Computed values

Co$_{3}$GeSi (#63) | PET-OMat-S (machine-learned potential) (remark: without LO-TO splitting) | highest Γ-point phonon frequency: 380 cm^-1
beta-brass (CuZn) (Pm-3m) | r²SCAN (remark: without LO-TO splitting) | highest Γ-point phonon frequency: 206 cm^-1
ScGaN$_{2}$ (#166) | PET-MAD-S 1.6 (machine-learned potential) (remark: without LO-TO splitting) | highest Γ-point phonon frequency: 674 cm^-1
C$_{12}$H$_{4}$F$_{4}$Cl$_{2}$O$_{2}$ (#2), at 1 GPa | r2SCAN+D3(BJ) (remark: without LO-TO splitting) | highest Γ-point phonon frequency: 3216 cm^-1